compound	symmetry	theory	net magnetic moment [μB/atom]
PuAm6O12	R-3	r²SCAN+U	1.6